First-principles data

| crystal | case | functional | remark | log10 of the equilibrium fractional coverage of the molecular (non-dissociated) precursor state at 250 °C, ignoring its reactions |
|---|---|---|---|---|
| clean W(110) | HfCl4 adsorbed on a full inhibitor layer of diethyl sulfide (bound by Et2S → C2H5S* + C2H5*; 2.7 per nm²), surface cell area 1.48 nm², p = 10 Pa | transition-state theory on r²SCAN+rVV10 | not checked against measurements; with estimated vibrations | -8.5 |